{"compound": "CsSi8H", "space_group": "P21/m", "method": "HSE06", "Δn at 193 nm (HSE06 bands)": 0.129, "refractive index n at 193 nm from the HSE06 band structure": 1.23}
{"compound": "AgMgF5", "space_group": "Imma", "method": "HSE06", "Δn at 193 nm (HSE06 bands)": 0.434}
{"compound": "CsGe8H", "space_group": "P21/m", "method": "HSE06", "Δn at 193 nm (HSE06 bands)": 0.499, "refractive index n at 193 nm from the HSE06 band structure": 1.19}
{"compound": "CuAlGeSiAs4", "space_group": "Pc", "method": "HSE06", "Δn at 193 nm (HSE06 bands)": 0.184, "refractive index n at 193 nm from the HSE06 band structure": 1.87}
{"compound": "Cs2AgF4", "space_group": "Cmce", "method": "HSE06", "Δn at 193 nm (HSE06 bands)": 0.218, "refractive index n at 193 nm from the HSE06 band structure": 1.47}
{"compound": "BiRuF6", "space_group": "R-3", "method": "HSE06", "Δn at 193 nm (HSE06 bands)": 0.215, "refractive index n at 193 nm from the HSE06 band structure": 2.07}
{"compound": "ZnAl2Te4", "space_group": "P-42c", "method": "HSE06", "Δn at 193 nm (HSE06 bands)": 0.029, "refractive index n at 193 nm from the HSE06 band structure": 1.81}
{"compound": "LuYO3", "space_group": "P63/mmc", "method": "HSE06", "Δn at 193 nm (HSE06 bands)": 0.107, "refractive index n at 193 nm from the HSE06 band structure": 2.29}